Calculated properties

binary-encounter-Bethe (BEB) theory on G0W0 levels//ωB97X-D3(BJ) run on gaseous InFI2, name: fluorodiiodoindium (remark: not checked against measurements) finished: total electron-impact ionization cross section at 100 eV = 14.3 Å², total electron-impact ionization cross section at 200 eV = 11.2 Å², total electron-impact ionization cross section at 500 eV = 6.66 Å², total electron-impact ionization cross section at 1000 eV = 4.07 Å²
binary-encounter-Bethe (BEB) theory on G0W0 levels//ωB97X-D3(BJ) run on gaseous ZrCl4(C2H4), name: tetrachloro(ethylene)zirconium (remark: not checked against measurements) finished: total electron-impact ionization cross section at 100 eV = 22.2 Å², total electron-impact ionization cross section at 200 eV = 17.2 Å², total electron-impact ionization cross section at 500 eV = 9.91 Å², total electron-impact ionization cross section at 1000 eV = 5.96 Å²
binary-encounter-Bethe (BEB) theory on G0W0 levels//ωB97X-D3(BJ) run on gaseous InH2Br, name: bromodihydridoindium (remark: not checked against measurements) finished: total electron-impact ionization cross section at 100 eV = 9.08 Å², total electron-impact ionization cross section at 200 eV = 7.11 Å², total electron-impact ionization cross section at 500 eV = 4.22 Å², total electron-impact ionization cross section at 1000 eV = 2.58 Å²
binary-encounter-Bethe (BEB) theory on G0W0 levels//ωB97X-D3(BJ) run on gaseous TaCl5(NMe3), name: pentachloro(trimethylamine)tantalum (remark: not checked against measurements) finished: total electron-impact ionization cross section at 100 eV = 31.9 Å², total electron-impact ionization cross section at 200 eV = 24.8 Å², total electron-impact ionization cross section at 500 eV = 14.3 Å², total electron-impact ionization cross section at 1000 eV = 8.61 Å²